Simulation summary

compound; space group; method; result
orthorhombic zinc(II) chloride; -; r²SCAN; electronic part of the relative permittivity (ε_el) 2.98
RbPb3O3F3; R3, rhombohedral; r²SCAN; electronic part of the relative permittivity (ε_el) 4.85
WMoO6; R3, rhombohedral; r²SCAN; electronic part of the relative permittivity (ε_el) 5.55
Li2SrTiO4; I-42m, tetragonal; r²SCAN; "electronic part of the relative permittivity (ε_el) 3.43; lowest zone-center optical phonon frequency 180 cm^-1; highest Γ-point phonon frequency including LO–TO splitting 814 cm^-1"
Ca5Zr3F22; P21212; r²SCAN; "electronic part of the relative permittivity (ε_el) 2.47; lowest zone-center optical phonon frequency 59 cm^-1; highest Γ-point phonon frequency including LO–TO splitting 605 cm^-1; average polar-mode frequency ⟨ω⟩ 129 cm^-1"
Sr2BrCl3; Pn-3m, cubic; r²SCAN; electronic part of the relative permittivity (ε_el) 2.88
Na4WO5; P-1, triclinic; HSE; "electronic part of the relative permittivity (ε_el) 3.02; lowest zone-center optical phonon frequency 54 cm^-1; highest Γ-point phonon frequency including LO–TO splitting 818 cm^-1"
anhydrous sodium alum; P-4, tetragonal; r²SCAN; "electronic part of the relative permittivity (ε_el) 2.13; wavenumber of the softest optical phonon 53 cm^-1; highest Γ-point phonon frequency including LO–TO splitting 1330 cm^-1; Pekar factor 1/ε_∞ − 1/ε_0 0.258"
metavanadic acid; Cc, monoclinic; r²SCAN; electronic part of the relative permittivity (ε_el) 5.71
CsBiSnSe3; P3m1; r²SCAN; electronic part of the relative permittivity (ε_el) 11.00
thallium indium selenide; P2/m, monoclinic; r²SCAN; electronic part of the relative permittivity (ε_el) 12.96
KTl2GaF6; Fm-3m, cubic; r²SCAN; "electronic part of the relative permittivity (ε_el) 2.74; lowest zone-center optical phonon frequency -67 cm^-1; highest Γ-point phonon frequency including LO–TO splitting 550 cm^-1"